[LDA] TaTiGe₂ (space group Amm2): D(EF) = 0.456 states/eV per atom, Fermi-surface average of vF = 5.918 10⁵ m/s
[PBE+D3(BJ)] ZrCl (space group R3̄m): D(EF) = 0.294 states/eV per atom, Fermi-surface average of vF = 2.047 10⁵ m/s
[PBEsol] PtPd₃Ge₂Si₂ (space group Pm): D(EF) = 0.234 states/eV per atom
[SCAN] antiperovskite NiFe₃N, at 6 GPa (remark: doubtful): D(EF) = 0.675 states/eV per atom
[r²SCAN+SOC] Ge₂Ga₂Te₅ (space group P3̄m1): D(EF) = 0.390 states/eV per atom
[LDA (VWN)+SOC] GaAs (space group P6₃/mmc), at 8 GPa: D(EF) = 0.382 states/eV per atom
[LDA] MoSeTe (space group P3m1), at 2 GPa: D(EF) = 0.310 states/eV per atom, Fermi-surface average of vF = 3.324 10⁵ m/s
[PBE+D3(BJ)] gray tin (Sn): D(EF) = 0.061 states/eV per atom
[PBEsol] Ag₄Sc (space group I4/m), at 2 GPa: D(EF) = 0.349 states/eV per atom
[r²SCAN+rVV10] Sn₂CuCdO₆ (space group R3): D(EF) = 0.368 states/eV per atom, spin polarization around the Fermi energy = -100 %, maximum atom-resolved spin moment = 0.663 μB
[PBE] ZnNiLa₂S₆ (space group R3̄), +3% biaxial strain in the (0001) plane, other dimensions held: D(EF) = 0.468 states/eV per atom, strain-induced change in total energy = 19.07 meV atom⁻¹, direction-averaged in-plane stress σip (positive for tension) = 4.867 GPa
[PBEsol] Rh₂PtRu₃ (space group P3m1): D(EF) = 1.158 states/eV per atom
[PBE] Al₂IrTa (space group I4̄m2), +2.4% uniaxial strain along [110]: D(EF) = 0.566 states/eV per atom, Fermi-surface average of vF = 3.409 10⁵ m/s
[PBE] VBiPb₂O₆ (space group P4/mmm) (remark: not the ground state): D(EF) = 0.117 states/eV per atom, spin polarization around the Fermi energy = 54.95 %, maximum atom-resolved spin moment = 0.946 μB
[optB88-vdW] MnTe (space group P6₃/mmc) (remark: doubtful: it relaxed to a cell whose proportions differ from the given one's by over 8%): D(EF) = 0.585 states/eV per atom, Fermi-surface average of vF = 4.487 10⁵ m/s, spin polarization around the Fermi energy = 17.84 %, maximum atom-resolved spin moment = 4.152 μB [experimental value: MnTe (NiAs type, P63/mmc): ordered moment = 5 μB (for Mn)]
[PBE] AlRh (space group P6̄m2): D(EF) = 0.771 states/eV per atom, Fermi-surface average of vF = 4.717 10⁵ m/s